Calculated properties

crystal & symmetry & system & method & remark & log10 of the vacancy-to-host-atom ratio at which half of the nitrogen is trapped at 100 °C & log10 of the vacancy-to-host-atom ratio at which half of the nitrogen is trapped at 400 °C & log10 of the vacancy-to-host-atom ratio at which half of the nitrogen is trapped at 800 °C \\
\hline
NiSi2 & Fm-3m & N trapped at a vacancy of Si & PBEsol on rescaled r²SCAN geometries & not checked against measurements & -3.9 & -2.3 & -1.6 \\
Mo$_3$Si & Pm-3n, no. 223 & N at a vacancy trap on the Si sublattice & PBEsol on rescaled r²SCAN geometries & not checked against measurements & -30.0 & -16.8 & -10.7 \\